DFT results

Compound & Space group & System & Functional & Surface energy γ [J/m2] \\
\hline
CsInBr3 & Fm-3m & (110) surface, 16.1 Å film & r2SCAN & 0.11 \\